First-principles data

formula; symmetry; system; functional; result
Nb₄AuSiC₂(11-20) slab; P-6m2; 6.3 Å thick; HSEsol; E_vac − E_F 3.76 eV
SrN6; Fddd; (010) surface, 5.7 Å film; hybrid DFT (HSE06); E_surf 0.27 J/m^2